| formula | symmetry | case | theory | average nearest-neighbor distance [Å] | separation of the film's two opposite outermost atomic planes [Å] | shortest nearest-neighbor distance [Å] |
|---|---|---|---|---|---|---|
| RbLaO2 | R-3m, no. 166 | (11-20) facet, 5.6 Å film | DFT (PBE) | 2.476 | 3.999 | 2.252 |
| zinc-blende aluminum phosphide | - | (110) facet, 3.9 Å film | DFT (PBE) | 2.303 | 2.307 | 2.303 |